| Formula | Space group | Case | Functional | Remark | Result |
|---|---|---|---|---|---|
| transition structure for the gas-phase conversion of Si(OCH$_{3}$)$_{3}$(CH$_{2}$CH$_{2}$CH$_{3}$) and Si(OH)(OSiH$_{3}$)$_{3}$ into Si(OH)(OCH$_{3}$)$_{2}$(CH$_{2}$CH$_{2}$CH$_{3}$) and Si(OCH$_{3}$)(OSiH$_{3}$)$_{3}$ | - | singlet path, step 1 of 2; second reactant: a molecular model of a lone silanol; surface modeled: silica | ωB97X-D3(BJ) | - | Si-O distance (shorter bond that the reaction breaks) 1.78 Å; Si-O Mayer bond order (shorter bond that the reaction breaks) 0.72; Si-O distance (longer bond that the reaction breaks) 1.79 Å; Si-O Mayer bond order (longer bond that the reaction breaks) 0.86; Si-O distance (shorter bond that the reaction forms) 1.86 Å; Si-O Mayer bond order (shorter bond that the reaction forms) 0.64 |
| indium phosphide (InP) | - | $\mathrm{In_{P}}$ center, charge -1, spin 1/2, about Cs symmetry, nucleus: In with 4 In at 2.63 to 2.79 Å, part of the defect and with the most spin | hybrid DFT (HSE06) | the isotropic part lacks core polarization | isotropic ¹¹⁵In hyperfine coupling a -135 MHz; axial ¹¹⁵In hyperfine coupling b (A∥ = a + 2b) 139 MHz |
| cubic cobalt disilicide (CoSi$_{2}$) | Fm$\bar{3}$m | $\mathrm{La_{Si}}$ center, element-rich limits at μ$_{i}$ = μ$_{i}$(pure element) or where a vacancy formation energy reaches zero, other compounds neglected | RPBE on r2SCAN geometries | not checked against measurements | solution energy (Co-rich, La from bulk La) 2.38 eV; solution energy (Si-rich, La from bulk La) 3.00 eV |
| N$_{2}$ adsorbed on bare wurtzite-phase ZnO(10$\bar{1}$0) | - | 0.75 intact molecules per nm² | RPBE-D3//r2SCAN+rVV10 | - | adsorption energy (negative if bound) -0.19 eV |
| amorphous In-Ga-Zn oxide (In:Ga:Zn = 10:1:1) | - | Zn atom (bonded to 5 O; to 4 O without the defect; 3.37 Å from the defect) at an O vacancy holding two H (charge 0; as two H on metals; the missing O was bonded to 3 In and 1 Ga; nearest metals Ga at 1.8 Å, In at 2.3 Å, In at 2.4 Å, In at 2.5 Å and In at 3.6 Å) | DFT (r2SCAN) | such values missed their lab check; a learned potential made the glass; includes a lasting rearrangement of the glass | quadrupole coupling C_Q of ⁶⁷Zn 12.6 MHz; field-gradient asymmetry η 0.87 |
| aluminum nitride (AlN) | - | $\mathrm{Zn_{Al}}$-$\mathrm{Mg_{Al}}$ associate, charge 0, spin 1, about Cs symmetry, nucleus: Al with 4 N at 1.88 to 1.93 Å, 4.94 Å from the atom with the most spin | hybrid DFT (HSE06) | the isotropic part lacks core polarization | principal ²⁷Al hyperfine value (smallest in size) -8.80 MHz; principal ²⁷Al hyperfine value (middle in size) -10.8 MHz; principal ²⁷Al hyperfine value (largest in size) -10.8 MHz |
| (100) HfF$_{4}$ surface | - | ligand transfer F* + Ti(NMe2)4 → NMe2* + TiF(NMe2)3, which hands NMe2 to a top Hf atom (originally bonded to 6 F), surface area of 1.52 nm² per cell | ωB97M-V//r2SCAN+rVV10 | not checked against measurements | adsorption energy before reaction (negative if bound) -2.02 eV; reaction energy (from the separated reactants to the separated products) -0.52 eV; reaction energy (from the separated reactants to the adsorbed products, before desorption) -1.97 eV; desorption energy of the gaseous product 1.44 eV |
| beta-gallium(III) oxide | C2/m | $\mathrm{H_{i}}$-$\mathrm{Li_{Ga}}$ associate, charge 0, spin 1/2, on the Ga site with 4 O at a mean 1.84 Å, about C1 symmetry, nucleus: O with 3 Ga at 1.85 to 2.00 Å, 2.5 Å from the atom with the most spin | DD-PBE0 on HSE06 geometries | - | isotropic ¹⁷O hyperfine coupling a -34.0 MHz; axial ¹⁷O hyperfine coupling b (A∥ = a + 2b) -22.7 MHz; quadrupole coupling eQVzz/h of ¹⁷O 3.43 MHz; net spin on the atom (in its Voronoi cell) 0.128 electrons |